First-principles data

orthorhombic Be1 O3 Zn2 [Imm2]
functional: AMSET without the carriers' screening of phonons (r2SCAN's bands fitted to HSE06's, with spin-orbit coupling)
μ<sub>e</sub> (AMSET, 600 K): 34 cm2/V·s
maximum n-type power factor at 600 K (AMSET): 2.2 μW/(cm K²)
thermoelectric power from AMSET for 10¹⁹ electrons/cm³ at 600 K: -216 uV/K
maximum n-type thermoelectric figure of merit at 600 K for an assumed κ<sub>L</sub>: 0.11
AMSET-calculated n-type mobility at 600 K along the axis with the second-highest mobility: 35 cm2/V·s
inverse electron lifetime due to polar phonons in the impurity-free crystal at 600 K: 134.1 per ps

B2 TiRu, spin-orbit: if heavy
functional: DFT-r2SCAN
r2SCAN resistivity of a square wire of width 8 nm at room temperature, including any spin-orbit correction: 25.9 μΩ cm

tetragonal Ir3 La6 Sn1 [I4/mcm], gap: HSE06, wavelength: 365, period: 100, width: 30, height: 150
functional: r2SCAN, with independent particles
film refractive index at 365 nm: 2.42
extinction coefficient κ of the film at a wavelength of 365 nm: 2.54

trigonal La3 S2 Te1 (10-13) surface [P-3m1]
functional: r2SCAN+rVV10
electron work function: 2.73 eV